Simulation summary

Compound; Case; Functional; Result
aluminum-substituted HfO2 in the ferroelectric o-phase (Pca21) with a cation doping level of 6.25%, a compensating vacancy concentration of 1.56% of O sites and sequential dopant filling of adjacent (001) cation layers; unstressed, Hf30Al2O63 simulation cell, polarization switching of 32 f.u. along the lowest unconstrained path identified; r2SCAN+rVV10; "volume per cation site (at the transition state) 33.01 Å³; theoretical band gap (at the transition state) 4.7 eV"
polar orthorhombic ZrO2 (space group Pca2₁); film orientation (001), biaxial strain ε = +2%; r2SCAN+rVV10; "volume per cation site 34.86 Å³; mean polar displacement of the anions from their fluorite sites 0.263 Å; mean in-plane stress (positive if tensile) 8.1 GPa"
HfO2 in the polar orthorhombic Pca2_1 structure with Y replacing 12.5% and Ge replacing 6.25% of the cations, charge-balanced by vacancies on 3.12% of the O sites; no applied stress, Hf26Y4Ge2O62 quasirandom supercell (one configuration), homogeneous reversal via polar-spacer layer interchange; r2SCAN+rVV10; "volume per cation site (at the transition state) 33.91 Å³; theoretical band gap (at the transition state) 4.2 eV"
vacancy-compensated Sc-doped Pca2₁ Hf0.5Zr0.5O2, Sc on 6.25% of cation sites and vacancies on 1.56% of O sites; coherent with the (111) plane of the polar phase at -3% biaxial strain, in its own most stable orientation, one SQS supercell (Hf15Zr15Sc2O63); r2SCAN+rVV10; "volume per cation site 32.39 Å³; mean in-plane stress (positive if tensile) -12.9 GPa"
strontium-doped wurtzite Zn0.67Mg0.33O (4.17% of cation sites); σ = 0, single SQS configuration, Zn30Mg16Sr2O48; r2SCAN+rVV10; "volume per cation site 23.99 Å³; c/a ratio 1.582; mean internal parameter u 0.3853"
Ca-Si co-doped wurtzite AlN with 8.33% Ca and 8.33% Si on the cation sites; (0001) film, -1% biaxial strain, one Al40Ca4Si4N48 SQS; r2SCAN+rVV10; "volume per cation site 21.21 Å³; c/a ratio 1.630; mean internal parameter u 0.3787; mean in-plane stress (positive if tensile) -4.3 GPa"
polar orthorhombic HfO2 (space group Pca2₁); coherent (nucleation-free) switching with polar-spacer role reversal, (011) film, -2% biaxial strain; r2SCAN+rVV10; "volume per cation site (at the transition state) 32.56 Å³; theoretical band gap (at the transition state) 5.2 eV"
rock salt Al0.75Sc0.25N with Y on 12.5% of the cation sites; stress-free, one quasi-random Al30Sc12Y6N48 cell; r2SCAN+rVV10; volume per cation site 20.00 Å³